formula & case & method & remark & core-level Hf 4f7/2 binding-energy shift (relative to the substrate's own line) [eV] & initial-state part of the Hf 4f7/2 shift (relative to the substrate's own line) [eV] & final-state (screening) part of the Hf 4f7/2 shift (relative to the substrate's own line) [eV] \\
\hline
bare monoclinic HfO2(001) & surface Hf atom (bonded to 6 O, and to O of the adsorbate; 1.2 Å below the adsorbate-free surface's top heavy atom) beside adsorbed atomic O, coverage 0.95 per nm² & r2SCAN ΔSCF on r2SCAN+rVV10 geometries & its lab check passed, but had no case like this; the surface is metastable, as it has a lower form; less sure for a transition metal in a compound & -0.02 & -0.21 & 0.19 \\